Within r²SCAN+rVV10, AlEt3 adsorbed on Ru(0001), with a full layer of H in fcc hollows (molecularly adsorbed at 0.99 per nm²) is found to have a shortest nonbonded distance from adsorbate Al to surface H of 2.50 Å and a largest change in Al-C bond length on adsorption of 0.011 Å. Within r²SCAN+rVV10, AlMe2Cl adsorbed on Co(0001), with a full layer of H in fcc hollows (coverage 1.19 per nm², intact) is found to have a shortest nonbonded distance from adsorbate Al to surface H of 2.30 Å and a largest change in Al-Cl bond length on adsorption of 0.026 Å. AlMe3 adsorbed on 4H-SiC(000-1), with one H on each top C atom (coverage 1.02 per nm², intact) was studied in r²SCAN+rVV10, where its shortest nonbonded distance from adsorbate Al to surface H equals 2.92 Å.